Calculated properties

When Hf2TiTe6 [No. 164] (+2% biaxial strain in the (0001) plane) is calculated with r²SCAN+D3(BJ)-ATM, the near-Fermi-level density of states (DOS, window half-width ≈ 0.2 eV) is 0.270 states/eV per atom, the strain energy Es is 6.799 meV per atom and the avg. in-plane stress (+ = tension) is 1.690 GPa. When Ag2Cu [No. 140] is calculated with DFT-r2SCAN (remark: without LO-TO splitting), the highest-frequency Γ mode without LO–TO splitting is 263 cm^-1. When HfTeHBr [No. 160] is calculated with r²SCAN+D3(BJ)-ATM+SOC, the formation enthalpy is -1.11 eV/atom. We ran DFT-PBEsol on Ca4PSbO [No. 107] and found that its CBM effective mass is 0.24 m₀. We ran SevenNet-l3i5+D3(BJ) (machine-learned potential) on RbTaOI4 [No. 5] and found that its cell volume per atom is 33.4 Å3/atom. We ran MACE-MPA-0 (machine-learned potential) on Ta2B [No. 160] (remark: doubtful: it relaxed to a cell whose proportions differ from the given one's by over 8%; without LO-TO splitting) and found that its highest-frequency Γ mode without LO–TO splitting is 731 cm^-1. When Rb2Na2Mg3ZnAs4 [No. 42] is calculated with mBJ (remark: doubtful), the direction-averaged hole mass mh (harmonic mean) is 0.699 m₀. When TaWInC [No. 187] is calculated with DFT-HSE06 (remark: without LO-TO splitting), the highest-frequency Γ mode without LO–TO splitting is 699 cm^-1. When Zn2Pt5Cu [No. 139] is calculated with r²SCAN+SOC, the cell volume per atom is 14.3 Å3/atom. We ran DFT-HSE06 on Mg3Pd6Ag2Au [C2/m] (+1.6% biaxial strain in the (001) plane) and found that its calculated electronic band gap is 0.00 eV. We ran DFT-r2SCAN on ScInGa2N4 [No. 156] (at 1.5 GPa) and found that its a is 3.347 Å, its lattice parameter c is 10.83 Å, its D_calc is 5.616 g/cc, its mean nearest-neighbor separation is 1.999 Å, its shortest Ga–X distance (X in the first shell) is 1.934 Å and its maximum first-shell Ga–neighbour separation r_max is 2.019 Å. When IrCu2Al [F-43m] is calculated with DFT-PBEsol (remark: without LO-TO splitting), the highest-frequency Γ mode without LO–TO splitting is 314 cm^-1.